DFT results

RPBE//rev-vdW-DF2 predicts that CH₃NCH on the Al/Ni-terminated (110) surface of NiAl (remark: the same calculation in rev-vdW-DF2 missed its lab check) has an E_form (ref. CH₄(g), NH₃(g), H₂(g)) of 3.28 eV. HSE06 on r²SCAN+rVV10 geometries gives an unsupported (001) nanosheet comprising 6 cationic layers of t-Hf₀.₅Zr₀.₅O₂ (P42/nmc) (orientation referred to a 3.6 Å × 3.6 Å × 5.2 Å cell, cation planes alternately Hf and Zr, 2 surface O replaced 1:1 with NH per 26 Å² on each face) (remark: this method missed its lab check; it may have no barrier to the lower form; sensitive to the arrangement of H; only metastable; the k-mesh can miss a band edge) an ionization energy from the bulk VBM averaged over both surfaces of 7.10 eV. HSE06 on r²SCAN+rVV10 geometries gives a (110) superlattice of rutile TiO2 and SnO2 (2 and 2 cation planes in turn, stress-free) (remark: not checked against measurements) an energy with respect to 0.5 rutile TiO₂ + 0.5 rutile SnO₂ of 86.0 meV per formula unit. optB88-vdW//r²SCAN+rVV10 predicts that the reaction Ru(PhEt)(Et-chd) → Ru(PhEt)* + Et-chd* (Ru(PhEt)(Et-chd) = (1-ethyl-1,4-cyclohexadiene)(ethylbenzene)ruthenium) on clean tungsten (110) surface (A = 1.13 nm² per cell) (remark: r2SCAN+rVV10 missed its lab check on barriers; from a constrained structure, not a true saddle) has an apparent activation energy relative to the separated reactants of -3.97 eV. r2SCAN predicts that an O atom (bonded to 2 In and 2 Zn; 3.44 Å from the defect) at interstitial H (charge -1; as H on metal; nearest metals In at 1.8 Å, Ga at 2.2 Å, Zn at 2.3 Å, In at 3.1 Å and In at 3.3 Å) in In-Ga-Zn oxide (amorphous, 3:1:2 metal atomic ratio) (remark: such values missed their lab check; a learned potential made the glass; usually not the lowest form at this charge; the sign means little, as η is near 1) has a ¹⁷O quadrupole coupling constant (C_Q) of -2.42 MHz and an asymmetry parameter of the nuclear quadrupole interaction of 0.92. r2SCAN gives As on the Si site (As_{Si}) in beta-Si₃N₄ (N↑ − N↓ equivalent to 1 μB at q = -2 and 0 μB at q = -3) (remark: it has rearranged away from the named sites; one charge is never the lowest (negative U); this method missed its lab check) a triple acceptor level (−3/−2) above E_v of 4.18 eV and a triple acceptor level (−3/−2) below E_c of 0.81 eV. HISS predicts that O vacancy with added Se near the amorphous Al₂O₃/amorphous InGaZnO₄ interface (z = 0.6 Å into amorphous Al₂O₃, with z = 0 at interface 1) (remark: one site in one model; a metastable level in HSE06; includes a wider rearrangement of the stack; the same calculation in HSE06 missed its lab check) has a (+3/+2) charge transition level above the a-InGaZnO₄ VBM of 1.48 eV, a (+2/+1) charge transition level above the a-InGaZnO₄ VBM of 3.32 eV and a (+1/0) charge transition level above the a-InGaZnO₄ VBM of 2.32 eV. r²SCAN+rVV10 gives tetrakis(dimethylamido)molybdenum adsorbed on H-passivated Si(100)-2×1 with each dimer atom bonded to one H (A = 1.18 nm² per cell) (remark: not checked against measurements; an electron probably moves on adsorption) an adsorption energy for molecular (undissociated) adsorption, negative if favourable of -0.73 eV. rev-vdW-DF2 gives BHF2 adsorbed on Ru(0001) (remark: this method missed its lab check) an energy of adsorption (negative = exothermic) of -0.98 eV and an E_form (ref. HF(g), BH₃(g), H₂(g)) of -3.93 eV. rev-vdW-DF2 predicts that dissociation of adsorbed AlHF into AlF* and H* on Al-terminated RuAl(100) (remark: this method missed its lab check) has an E_TS − E_IS, with the adsorbed reactant as initial state of 0.78 eV. LDA predicts that cubic zinc-blende GaN with 25% of the cations substituted by Zn and 12.5% by Nb (zero stress, one Ga₃₀Zn₁₂Nb₆N₄₈ special quasirandom structure (SQS)) (remark: not checked against measurements) has a unit-cell dimension a of 4.517 Å. r²SCAN ΔSCF predicts that an In atom (with a share of the trapped electrons; neighbours O at 2.10, 2.18 and 2.20 Å; nearest metal Zn at 2.66 Å; 2.08 Å from the defect) at an O vacancy (charge 0; the missing O was bonded to 2 Ga and 1 Zn; nearest metals In at 2.1 Å, Zn at 2.1 Å, Ga at 2.2 Å, Ga at 2.9 Å and In at 3.2 Å) in glassy InGaZnO₄ (remark: not checked against measurements; a learned potential made the glass) has an In 3d binding energy relative to the average for indium in the defect-free film of -0.70 eV. LAK predicts that L12 Zn₃Nb (remark: not checked against measurements) has a ballistic conductance per unit area across the (001) plane of 0.489 ×10¹⁵ S/m², a ballistic conductance per unit area across the (110) plane of 0.501 ×10¹⁵ S/m², a ballistic conductance per unit area across the (111) plane of 0.473 ×10¹⁵ S/m² and a direction-averaged specific Sharvin conductance of 0.496 ×10¹⁵ S/m². PBE0-D3(BJ) predicts that the gas-phase reaction Te(OiPr)2 → Te(OH)(OiPr) + propene (remark: not checked against measurements) has a molar enthalpy of reaction, Δ_rH_m, at 298 K of 77.6 kJ mol⁻¹ and a reaction entropy at 298 K and 1 bar of 191 J/(mol K). HISS gives O vacancy with added S near the amorphous SiO₂/amorphous InGaZnO₄ interface (z = 0.8 Å into amorphous InGaZnO₄, with z = 0 at interface 1) (remark: one site in one model; a lower structure may be missing; includes a wider rearrangement of the stack; an unsure charge correction; not checked against measurements) a passivation reaction energy (negative if exothermic) exchanging atoms with orthorhombic S8 (Fermi level at mid-gap of amorphous InGaZnO4) of -0.15 eV and an energy change on passivating with H₂S and liberating H₂ (negative if exothermic), E_F at mid-gap of amorphous InGaZnO₄ of 0.35 eV. r2SCAN predicts that intermetallic Li₂AuSn₂ (I4₁/amd, no. 141) (r2SCAN-optimized geometry) has a ρ₀λ product along a (constant mean free path approximation) of 16.9 ×10⁻¹⁶ Ω m², a c-axis ρ₀λ figure of merit in the constant-mean-free-path approximation of 24.6 ×10⁻¹⁶ Ω m² and a resistivity-mean free path product ρλ in the constant-λ approximation (from the orientationally averaged conductivity) of 18.9 ×10⁻¹⁶ Ω m². PBEsol predicts that the band of the torsion of OH bonded to Si (the higher in wavenumber of 2 such; one mode per cell) at the reacting site after the step O-H* + SiPh(OMe)3 → O-SiPh(OMe)2* + MeOH on α-cristobalite SiO₂(101) surface with 4.9 single silanol groups per nm² (in-plane cell area of 1.6 nm²) (remark: not checked against measurements; the product may have lower forms; rough, from few k-points) has an infrared band strength per cell, summed over the two in-plane axes of 25 km/mol. r²SCAN+rVV10 predicts that a free-standing (110) film of 5 cation layers cut from tetragonal (P42/nmc) HfO2 (indexed on a 3.6 × 3.6 × 5.2 Å cell, bare, held to its symmetry) (remark: not checked against measurements; keeps its phase only while its symmetry is held) has a surface formation energy (mean of both faces) of 2.37 J/m², an energy measured from that of the bulk P21/c monoclinic structure of 897.9 meV per cation, a ΔE above the lowest-energy configuration found for the same film of 244 meV per cation and an abs. face-to-face vacuum-level offset of 0.00 eV. r2SCAN gives interstitial H in monoclinic ZrO2 (P21/c) (charge -1, C1 symmetry, local vibrational mode: the 2nd highest of 3) a KE(defect H)/KE(mode) of 0.97. rev-vdW-DF2 predicts that adsorbed CCHCHCO on Rh(111) has a smallest bond length between C of the adsorbate and Rh of the surface of 1.94 Å, a smallest bond length between O of the adsorbate and Rh of the surface of 2.11 Å, a maximum C-C bond length within the adsorbate of 1.45 Å, a C–H bond length in the adsorbate of 1.09 Å and a C–O bond length in the adsorbate of 1.28 Å. HSE06 ΔSCF on r²SCAN+rVV10 geometries predicts that a surface O atom (bonded to 2 H and Zn; donating an H bond to Cl, donating an H bond to O; 0.7 Å above the adsorbate-free surface's top heavy atom) beside reacted SiCl4 (split into Cl3Si (on O) and Cl (on Zn)) on hydroxyl-terminated wurtzite ZnO(0001) with bridging OH at a surface density of 5.6 nm⁻² (surface coverage 0.92 nm⁻²) (remark: its lab check passed, but had no case like this; the slab has an unscreened polarization field; the slab's own field lowers the top's lines by roughly 0.2 eV against the substrate's; other products may be lower) has an O 1s BE (vs. E_vac of the adsorbate-free surface, one-point calibration to experiment) of 536.36 eV and a XPS chemical shift of O 1s from the substrate component of 3.24 eV. r²SCAN+rVV10 gives a full inhibitor layer of (diethylamino)trimethylsilane (bound by SiMe3(NEt2) → C4H10N* + SiC3H9*) on bare Mo(110) (1.54 nm² cell, 1.3 molecules per nm²) a work function φ of 3.18 eV. ωB97M-V//PBE0-D3(BJ) gives gaseous Sn(NMe2)2 a ground-state spin multiplicity, M = 2S + 1 of 1. transition-state theory on optB88-vdW//r²SCAN+rVV10 predicts that the reaction O-H* + Ru(EtCp)2 → O-Ru(EtCp)* + EtCpH (Ru(EtCp)2 = bis(ethylcyclopentadienyl)ruthenium) on OH/4H-SiC(0001) (one OH on every first-layer Si) (in-plane cell area 0.98 nm², pressure of the gas 10 Pa) (remark: r2SCAN+rVV10 missed its lab check on sticking probabilities; a higher saddle may lie on the way; crowded by its periodic images; on the hexagonally stacked one of this polytype's two terraces; the saddle covers only part of the step) has a common logarithm of the net per-site reaction rate in s⁻¹ at 150 °C, competition from other reactions ignored of -22.7, a common logarithm of the net per-site reaction rate in s⁻¹ at 250 °C, competition from other reactions ignored of -18.7, a common logarithm of the net per-site reaction rate in s⁻¹ at 350 °C, competition from other reactions ignored of -16.1 and a common logarithm of the net per-site reaction rate in s⁻¹ at 450 °C, competition from other reactions ignored of -14.1.